Y2In2AlN5 (R-3m)
functional: GGA-PBEsol
computed electronic band gap: 1.37 eV

zinc silicate phase II
functional: DD-r2SCANH
computed electronic band gap: 6.41 eV
observed: Zn2SiO4 (willemite, R-3): band gap 5.4 eV

Cu (copper) (Fm-3m, No. 225), (110) in-plane biaxial strain of +1.5%, no out-of-plane cell relaxation
functional: r2SCAN meta-GGA
remark: doubtful: two programs disagree under PBEsol
strain energy: 5.982 meV per atom

Sr5Ga (P4/mmm, No. 123)
functional: HISS
density of electronic states g(E) within roughly 0.2 eV on either side of the Fermi level: 0.777 states/eV per atom

NbIrTiAl (F-43m, No. 216)
functional: GGA-PBEsol
remark: not the ground state; without LO-TO splitting
ω_max(Γ): 312 1/cm

LiRuF6 (P312, No. 149), (11-20) in-plane biaxial strain of +3%, no out-of-plane cell relaxation
functional: PBEsol+DMFT
maximum long-time d-shell magnetic moment in the paramagnetic phase: 2.606 μB
highest instantaneous on-site magnetic moment of the d electrons: 2.834 μB

CsMg3ZnPAs2 (Pmm2, No. 25)
functional: PET-OMat-S+D3(BJ) (machine-learned potential)
minimum optical phonon frequency ω_min at the Γ point (imaginary modes negative): 35.90 1/cm

KRbCdFCl3 (Imm2, No. 44)
functional: SevenNet-l3i5 (machine-learned potential)
maximum phonon frequency at Γ (simulation cell): 342.0 1/cm